Compound & Case & Functional & Remark & Energy to split into adsorbed clusters of 3 and 3 atoms [eV] \\
\hline
a 6-atom Ni cluster on θ-TaN(0001), with a full layer of NH in the places of the next N & lowest form found, unreacted with the surface & RPBE & the same calculation in r2SCAN+rVV10 missed its lab check; a larger cell may hold a lower, longer shape; rests on an intact structure that is metastable against reacting with the surface; an idealized termination & -0.14 \\